Calculated properties

PBE+D3 gives Al2PAs (space group R3m) an electron effective mass of 0.33 m_e.

PBE+D4 predicts that a sheet of In2TeSe (space group R3m) (2 layers) has an electron effective mass of 0.14 m_e.

r2SCAN+D3(BJ) gives Al4As3P (space group P-43m) an electron effective mass of 0.30 m_e.

LDA predicts that YLaCl6 (space group P-6) (remark: doubtful) has an electron effective mass of 3.00 m_e.

PBE+D3 gives Au6AsPS6 (space group R3) an electron effective mass of 0.35 m_e.

GGA-PBEsol gives Na2AgCu3Cl6 (space group P31m) an electron effective mass of 0.29 m_e.

mBJ gives AlInO3 (space group R3c) an electron effective mass of 0.37 m_e.

PBE+D3(BJ) predicts that a free-standing 2D crystal of InTe (indium monotelluride) (space group R3m) (layer count 2) (remark: doubtful) has an electron effective mass of 0.12 m_e.

PBEsol+D3 gives Zn2HgCdSe2S2 (space group Pm) an electron effective mass of 0.06 m_e.

GGA-PBE predicts that Ca4AsSbO (space group I4mm) has an electron effective mass of 0.24 m_e.

GGA-PBE predicts that Be4Ca2AsP3 (space group Cm) (remark: doubtful) has an electron effective mass of 0.48 m_e.

LDA predicts that a sheet of Mg2ZnCl6 (space group C2/m) (2 layers) has an electron effective mass of 0.41 m_e.

LDA predicts that SnBiSbTe4 (space group R3m) (remark: doubtful: the gap is so narrow that the bands may be inverted) has an electron effective mass of 0.10 m_e.

GLLB-SC gives HgCdMgTe3 (space group Imm2) an electron effective mass of 0.10 m_e.

PBEsol+D3(BJ) predicts that a free-standing 2D crystal of GaIn3Te4 (space group Pm) (layer count 3) has an electron effective mass of 0.12 m_e.

GGA-PBEsol gives Sn2SiGeO8 (space group Immm) an electron effective mass of 0.23 m_e.

GGA-PBE gives ZrSnGeSiO8 (space group P-1) an electron effective mass of 0.29 m_e.

GGA-PBE gives GaAl3In4P6As2 (space group Pm) an electron effective mass of 0.07 m_e.

PBE+D3(BJ) predicts that Ga3Te2Se (space group C2/m) has an electron effective mass of 0.21 m_e.

GGA-PBEsol gives Sr2AlTaO6 (strontium aluminum tantalate) (space group P4/mcc) an electron effective mass of 0.83 m_e.

GGA-PBEsol gives HfSnS4 (space group Imma) (remark: doubtful) an electron effective mass of 0.26 m_e.

GGA-PBEsol gives CaZrO3 (calcium zirconate) (space group I4/mcm) an electron effective mass of 0.87 m_e.

GGA-PBE gives Ti4La2NaKO12 (space group Imm2) (remark: doubtful) an electron effective mass of 0.96 m_e.

GGA-PBEsol gives KCsTeCl6 (space group F-43m) an electron effective mass of 0.67 m_e.

LDA gives GaInSe2 (space group P6_3mc) an electron effective mass of 0.07 m_e.

AM05 gives ZrHfGeSiO8 (space group I-4) an electron effective mass of 1.42 m_e.

GGA-PBEsol gives SnCd2GeO6 (space group R3) an electron effective mass of 0.15 m_e.

PBE+D3(BJ) predicts that a free-standing 2D crystal of Bi2Te3 (bismuth telluride) (space group R-3m) (layer count 2) has an electron effective mass of 0.08 m_e.

GGA-PBE predicts that HfCaSrGeO6 (space group F-43m) has an electron effective mass of 0.36 m_e.

LDA predicts that GeSb2Se2Te2 (space group R3m) (remark: doubtful: the gap is so narrow that the bands may be inverted) has an electron effective mass of 0.11 m_e.

GGA-PBE predicts that SnHfSi2O8 (space group Cm) has an electron effective mass of 0.49 m_e.

GGA-PBE predicts that Al5GaAs2P4 (space group Pm) (remark: doubtful) has an electron effective mass of 0.34 m_e.